Simulation summary

Task: estimate the GGA-PBEsol result for Zn15SrS16 [Pm].
Answer: mean atomic volume 19.9 A^3/atom

Q: What does r²SCAN give for Hg3AgNd2 [Fmmm]?
A: The mass density is 11.21 g/cc, the energy relative to competing phases is -6 meV/atom and the density of states at the Fermi energy is 0.55 per eV per atom.